| Crystal | Case | Method | Remark | Energy change on adsorption of the intact molecule (negative if bound) [eV] |
|---|---|---|---|---|
| amorphous HfO$_2$ with no terminating surface groups | MoO2Cl2 adsorbed on a full inhibitor layer of aniline (bound by aniline → C6H6N* + H*; 1.7 per nm²), 1.19 nm² cell | HSE06-D3(BJ)//r2SCAN+rVV10 | not checked against measurements; one patch of a glass that a learned potential made | -1.83 |
| OH/H-terminated Si(100)-(2×1) (one of each per dimer, all OH on the same side of the dimer row) | MoOCl4 adsorbed, 1.18 nm² cell | r2SCAN+rVV10 | not checked against measurements; an electron probably moves on adsorption | -1.31 |
| bare CoSi2(111), ending in a Si-Co-Si trilayer | tricarbonyl(trimethylenemethane)ruthenium adsorbed on a full inhibitor layer of (dimethylamino)trimethylsilane (bound by SiMe3(NMe2) → SiC5H14N* + H*; 2.7 per nm²), less one molecule per cell,, 1.10 nm² cell | optB88-vdW//r2SCAN+rVV10 | not checked against measurements | -0.97 |
| TiN(111) ending in a complete oxygen layer at the would-be nitrogen sites, with every third O atom bonded to H | tetrakis(dimethylamido)hafnium adsorbed on a full inhibitor layer of 3-hexyne (bound by hexyne + H* → C6H11*; 3.1 per nm²), 1.62 nm² cell | optB88-vdW//r2SCAN+rVV10 | not checked against measurements | -0.90 |
| bare C54-TiSi2(001) | H2O adsorbed on a full inhibitor layer of acetylacetone (enol) (bound by Hacac → C5H7O2* + H*; 2.6 per nm²), 1.57 nm² cell | rev-vdW-DF2//r2SCAN+rVV10 | r2SCAN+rVV10 missed its lab check on layers' densities and losses; includes a rearrangement of the surface; the slab has a lower form | -0.44 |
| methylated a-SiO$_2$ (SiOCH model) with 2.8 Si-CH$_3$ and 1.4 OH per nm² | HCl adsorbed on a full inhibitor layer of acetic acid (bound by AcOH + OH* → C2H3O2* + H2O; 0.7 per nm²), 1.45 nm² cell | ωB97M-V//r2SCAN+rVV10 | r2SCAN+rVV10 missed its lab check on layers' densities and losses; one patch of a glass that a learned potential made; the slab may have a lower form | -0.36 |
| amorphous WO3 with 4.1 OH per nm² (a model of tungsten's native oxide), carrying the product of O-H* + Ru(tmm)(CO)3 → O-Ru(CO)3(tmm·H)* | H2 adsorbed, 1.46 nm² cell | r2SCAN+rVV10 | not checked against measurements; one patch of a glass that a learned potential made | -0.08 |
| Ru(0001) (clean surface) | bis(ethylcyclopentadienyl)ruthenium adsorbed on a full inhibitor layer of imidazole (bound by imidazole → C3H3N2* + ½ H2; 4.4 per nm²), 1.57 nm² cell | r2SCAN+rVV10 | not checked against measurements | -0.65 |
| disordered RuO2 layer on Ru(0001), with 3.8 OH per nm² (a model of ruthenium's native oxide) | tricarbonyl(trimethylenemethane)ruthenium adsorbed on a full inhibitor layer of 3-hexyne (bound by hexyne → C6H10*; 0.6 per nm²), 1.57 nm² cell | r2SCAN+rVV10 | not checked against measurements; one patch of a glass that a learned potential made | -1.01 |
| hydroxylated hexagonal La2O3(0001), with 10.0 OH per nm² | tetrakis(dimethylamido)hafnium adsorbed on a full inhibitor layer of aniline (bound by aniline + OH* → C6H6N* + H2O; 3.3 per nm²), 1.20 nm² cell | optB88-vdW//r2SCAN+rVV10 | not checked against measurements; the slab has a lower form; the surface has many forms, and lower ones may exist | -1.02 |
| β-Si3N4(0001) with 6.0 OH and 6.0 NH per nm², carrying the product of O-H* + Mo(MeCp)(CO)2(NO) → O-Mo(CO)2(NO)* + MeCpH | H2 adsorbed, 1.50 nm² cell | r2SCAN+rVV10 | not checked against measurements; the precursor's own reaction is doubtful; the slab has a lower form | -0.26 |
| Mo(110) (clean surface) | MoO2Br2 adsorbed on a full inhibitor layer of butanethiol (bound by BuSH → C4H9S* + ½ H2; 5.9 per nm²), 1.54 nm² cell | rev-vdW-DF2//r2SCAN+rVV10 | not checked against measurements; it binds more strongly between the inhibitors; the adsorbed precursor is ionized, so this holds only at about one per cell | -0.68 |
| bare Ir(111) | HfCl4 adsorbed on a full inhibitor layer of aniline (bound by aniline → aniline*; 1.3 per nm²), 1.59 nm² cell | optB88-vdW//r2SCAN+rVV10 | not checked against measurements | -2.51 |
| W(110) (clean surface) | dicarbonyl(methylcyclopentadienyl)(nitrosyl)molybdenum adsorbed on a full inhibitor layer of aniline (bound by aniline → C6H6N* + ½ H2; 2.7 per nm²), 1.48 nm² cell | optB88-vdW//r2SCAN+rVV10 | not checked against measurements | -0.98 |
| pristine cubic TaN(100), distorted | bis(tert-butylimido)bis(dimethylamido)molybdenum adsorbed, 1.54 nm² cell | rev-vdW-DF2//r2SCAN+rVV10 | not checked against measurements; a structure isn't fully relaxed; its electronic state is in doubt; the adsorbed molecule has a nearly broken bond; the ideal slab's distortion is peculiar to this cell | -5.66 |
| amorphous MoO$_3$, OH coverage 4.1 nm⁻² (native MoOx model) | MoO2Cl2 adsorbed on a full inhibitor layer of ethanol (bound by EtOH + OH* → C2H5O* + H2O; 3.4 per nm²), less one molecule per cell,, 1.46 nm² cell | HSE06-D3(BJ)//r2SCAN+rVV10 | not checked against measurements; one patch of a glass that a learned potential made | -0.72 |